Computed values

optB88-vdW gives Mo2VS6 in C2/m, No. 12 a net magnetic moment of 0.02 μB/atom.